Simulation summary

Compound  Symmetry  Functional  Remark  Result
GaAs0.5Sb0.5/AlAs interface grown on In0.043Ga0.957As(110)  -  HSE06 + spin-orbit coupling  -  Ec(AlAs) - Ec(GaAs0.5Sb0.5) 0.0549 eV; Ev(GaAs0.5Sb0.5) - Ev(AlAs) 1.24 eV; theoretical bandgap of GaAs0.5Sb0.5 0.698 eV; theoretical bandgap of AlAs 1.99 eV
film of tetragonal TiAl3(001) on TiSi2(001) (Cmcm), fit 3  -  r2SCAN+rVV10  -  work of separation (WoS) 3.17 J m⁻²; minimum interfacial distance 2.42 Å; Φ(TiAl3) − Φ(TiSi2) -0.246 eV
Cmce Ga(111) on R-3m B6As(01-12)  -  r2SCAN+rVV10  this method failed a lab check: work of separation  work of separation (WoS) 2.25 J m⁻²
B1 KF(100) on a cubic PbTe(100) substrate  -  r2SCAN+rVV10 with HSE06 band edges  -  Ev(KF) - Ev(PbTe) -4.28 eV; Ec(KF) - Ec(PbTe) 3.73 eV
Ti3N  R-3m  r²SCAN  -  E_f -1.03 eV atom⁻¹
In0.75Ga0.25As0.5625P0.4375/In0.5625Al0.1875Ga0.25P on InP(001)  -  HSE06 + spin-orbit coupling  -  Ec(In0.5625Al0.1875Ga0.25P) - Ec(In0.75Ga0.25As0.5625P0.4375) 0.539 eV; Ev(In0.75Ga0.25As0.5625P0.4375) - Ev(In0.5625Al0.1875Ga0.25P) 0.200 eV; theoretical bandgap of In0.75Ga0.25As0.5625P0.4375 0.894 eV; theoretical bandgap of In0.5625Al0.1875Ga0.25P 1.63 eV
orthorhombic LaInO3(001) on a cubic PbS(110) substrate  -  r2SCAN+rVV10 with HSE06 band edges  -  Ev(LaInO3) - Ev(PbS) -2.48 eV; Ec(LaInO3) - Ec(PbS) 1.43 eV
α-Co2Si(001) on cubic MgS(100)  -  r2SCAN+rVV10 with HSE06 band edges  this method failed a lab check: a barrier's change between two metals on one substrate  Schottky barrier height for electrons 1.48 eV; Schottky barrier height for holes 2.36 eV
PbTiO3/NaSbO3 interface grown on La0.5Y0.5GaO3(001)  -  a dielectric-dependent hybrid + spin-orbit coupling  -  Ev(PbTiO3) - Ev(NaSbO3) 2.27 eV; theoretical bandgap of PbTiO3 2.26 eV; theoretical bandgap of NaSbO3 3.75 eV
film of cubic HfRu(111) on cubic CdF2(111)  -  r2SCAN+rVV10  -  minimum interfacial distance 2.04 Å; potential step due to the interface dipole -1.49 eV
film of hexagonal C(0001) on α-GaF3(0001)  -  r2SCAN+rVV10  -  minimum interfacial distance 2.89 Å; potential step due to the interface dipole -1.83 eV
CsRb2LuNb2O8  P-3m1  r²SCAN  -  atomic volume 18.9 Å³ per atom